Compound; Functional; Remark; Electronic dielectric constant; ε(0)
amorphous Sn5Ge26Se69; r2SCAN+rVV10; a learned potential made the glass; 6.66; 9.98
amorphous (La2O3)0.418(HfO2)0.44(PbO)0.071(TeO2)0.071; r2SCAN+rVV10; a learned potential made the glass; 4.29; 24.1
amorphous Si41.5N53.5H5 (at.%, density 2.8 g/cm³); r2SCAN+rVV10; a learned potential made the glass; 4.32; 8.90
amorphous Hf67Zr25Al8 oxide; r2SCAN+rVV10; a learned potential made the glass; 4.39; 19.3
amorphous Ge47Te25Se28; r2SCAN+rVV10; a learned potential made the glass; 14.3; 25.8
amorphous B68H27N5 at 1.881 g/cm³; r2SCAN+rVV10; "a learned potential made the glass; the alloy has partly unmixed"; 8.43; 10.4
amorphous (Nb2O5)0.342(TiO2)0.658; r2SCAN+rVV10; a learned potential made the glass; 5.19; 30.8
amorphous (ZnO)0.622(GeO2)0.267(In2O3)0.111; r2SCAN+rVV10; a learned potential made the glass; 3.91; 13.4
amorphous (Bi2O3)0.504(WO3)0.496; r2SCAN+rVV10; "a learned potential made the glass; the cells have voids"; 4.50; 26.8
amorphous Si90Al10 oxide; r2SCAN+rVV10; a learned potential made the glass; 2.18; 4.00
amorphous (SnO2)0.69(ZnO)0.31; r2SCAN+rVV10; a learned potential made the glass; 4.24; 14.0
amorphous (ZrO2)0.568(TiO2)0.249(Ga2O3)0.095(Al2O3)0.089; r2SCAN+rVV10; a learned potential made the glass; 4.41; 18.9
amorphous (HfO2)0.623(Y2O3)0.169(Al2O3)0.13(ZrO2)0.078; r2SCAN+rVV10; a learned potential made the glass; 3.99; 17.8
amorphous Si35Ge31Se34; r2SCAN+rVV10; a learned potential made the glass; 11.3; 14.8
amorphous (HfO2)0.72(WO3)0.28; r2SCAN+rVV10; a learned potential made the glass; 4.05; 15.1
amorphous Si41Se59; r2SCAN+rVV10; a learned potential made the glass; 5.39; 7.01
amorphous (SiO2)0.74(TeO2)0.26; r2SCAN+rVV10; a learned potential made the glass; 2.76; 7.03
amorphous (SnO2)0.437(ZnO)0.414(Ga2O3)0.149; r2SCAN+rVV10; a learned potential made the glass; 4.10; 13.9
amorphous Si0.56Al0.44O1.55N0.153; r2SCAN+rVV10; a learned potential made the glass; 2.57; 5.95
amorphous (In2O3)0.516(SnO2)0.387(Ga2O3)0.097; r2SCAN+rVV10; a learned potential made the glass; 4.37; 15.9
amorphous Ge30Se50Te20; r2SCAN+rVV10; a learned potential made the glass; 8.14; 12.7
amorphous (Nb2O5)0.222(Al2O3)0.044(TeO2)0.734; r2SCAN+rVV10; a learned potential made the glass; 4.43; 23.0
an amorphous solid of 69.1% In2O3, 14.1% SnO2, 16.7% ZnO by moles; r2SCAN+rVV10; a learned potential made the glass; 4.50; 16.2
amorphous Si45N15H40 (at.%, density 2.065 g/cm³); r2SCAN+rVV10; a learned potential made the glass; 6.93; 9.48
amorphous Ta50Ti35Pb15 oxide; r2SCAN+rVV10; a learned potential made the glass; 4.63; 24.9
amorphous (SiO2)0.788(La2O3)0.182(B2O3)0.03; r2SCAN+rVV10; a learned potential made the glass; 2.84; 9.52
amorphous (SnO2)0.71(SiO2)0.29; r2SCAN+rVV10; a learned potential made the glass; 3.55; 11.0
amorphous (HfO2)0.953(La2O3)0.047; r2SCAN+rVV10; a learned potential made the glass; 4.36; 21.0
amorphous (La2O3)0.444(TiO2)0.421(Al2O3)0.06(HfO2)0.075; r2SCAN+rVV10; a learned potential made the glass; 4.37; 23.8
amorphous (ZnO)0.701(In2O3)0.299; r2SCAN+rVV10; a learned potential made the glass; 4.54; 14.5
amorphous Hf₀.₆₃Ta₀.₁₉Y₀.₁₂Si₀.₀₆O₂.₀₄; r2SCAN+rVV10; a learned potential made the glass; 4.23; 18.7
amorphous Si69N11H20 (at.%, density 2.355 g/cm³); r2SCAN+rVV10; a learned potential made the glass; 12.7; 15.6